## rhombohedral BiSb3 in R-3m, rhombohedral
HSE06 hybrid DFT results
computed energy band gap: 0.00 eV

## ZnRh2O4 in Fd-3m
PBEsol+DMFT results
computed energy band gap: 2.17 eV
experiment: optical gap = 2.1 eV (absorption onset, p-type)

## tetragonal PbSn4Te5 in I4, tetragonal
HSE06 hybrid DFT results
volume per atom: 32.6 Å3/atom

## stannite Cu2CdSnSe4 in I-42m, +1.5% uniaxial strain along [001]
r²SCAN+D3(BJ)+SOC results
strain energy per atom: 0.619 meV atom⁻¹
uniaxial normal stress (compression negative): 0.561 GPa